DFT results

At the BEEF-vdW level, AuLaSb2 (P4/nmm) shows a C11 of 98.1 GPa, a C12 of 41.0 GPa, a C13 of 46.2 GPa and a C33 of 76.4 GPa.
At the RPBE level, Rb (Im-3m) (remark: from a calculation that gave no moduli) shows a C11 of 2.7 GPa, a C12 of 2.2 GPa, a C13 of 2.2 GPa, a C33 of 2.7 GPa, a C44 of 1.8 GPa and a C66 of 1.8 GPa. In the lab, it shows a C11 of 2.96 GPa (single crystal, 298 K), a C12 of 2.45 GPa (single crystal, 298 K) and a C44 of 1.71 GPa (cubic, single crystal, 170 K).